Computed values

rhombohedral Nb₆Ru₇ in R3̄m, No. 166 by r2SCAN+SOC → N(E) within ~0.4 eV of E_F 1.116 states/eV per atom
hexagonal Ca₃RhGa₃Ge₂ in P6̄2m, No. 189 by GGA-PBEsol (remark: without LO-TO splitting) → top zone-centre optical mode 243 cm⁻¹
monoclinic WSnS₄ in C2/m, No. 12, sheet, number of layers: 2 by r2SCAN+D3(BJ) → N(E) within ~0.2 eV of E_F 0.251 states/eV per atom
(100)-oriented tetragonal Sc₂Cu₂Sn surface in P4/mbm, No. 127, d_slab = 10.6 Å by GGA-PBEsol → work function φ 3.55 eV
(010)-oriented monoclinic HfPdSi surface in P2₁/m, No. 11, d_slab = 7.8 Å by HSE → work function φ 4.44 eV
Ag2HgGeS3Te in Cm, Cl substituting for Te, 1 in 4 by r²SCAN → a 8.523 Å, b lattice parameter 8.122 Å, cell parameter along the c axis 7.134 Å, average of the 4 shortest interatomic distances from the doping site 3.071 Å, ΔV/V (per-atom volumes) 1.206 %
triclinic InNH₅OF₄ in P1̄, No. 2, neutral hydrogen vacancy (VH) (site 3 of 5), 24-atom supercell by HSE → calculated ε(lowest unoccupied) − ε(highest occupied) 3.964 eV, total spin magnetic moment of the cell 1 Bohr magnetons, largest local magnetic moment (spin contribution) 0.650 Bohr magnetons
bromellite (BeO) by HSE06+BSE → Im(ñ) at 193 nm 0.000
(112̄0)-oriented rhombohedral Sc₄RhAu₂Ag surface in R3̄m, No. 166, d_slab = 9.4 Å by GGA-PBEsol → N(E) within ~0.2 eV of E_F 0.911 states/eV per atom
tetragonal Y₂FePt₃Ge₄ in P4̄m2, No. 115, neutral antisite yttrium on the platinum sublattice (YPt) (4-fold site), 30-atom supercell by r²SCAN → N(E) within ~0.4 eV of E_F 0.420 states/eV per atom, spin polarization near the Fermi level -16.30 %, largest local magnetic moment (spin contribution) 2.882 Bohr magnetons
monoclinic CaAg₃Ga₃ in P2₁/m, No. 11 by HSE (remark: doubtful: it includes the strain energy of another functional's geometry) → E_f -0.21 eV atom⁻¹
(110)-oriented orthorhombic Cu₂SnSSe₂ surface in Cmc2₁, No. 36, d_slab = 5.9 Å by r²SCAN → average nearest-neighbor distance ⟨d_NN⟩ 2.315 Å, slab thickness between the outermost nuclei 4.485 Å, smallest interatomic separation 2.209 Å